First-principles data

According to r2SCAN, Zr₂VFe₃ intermetallic (R3̄m) (at 8 GPa) (remark: doubtful) has a lowest optical phonon at the zone centre (negative if imaginary) of 164.7 cm⁻¹.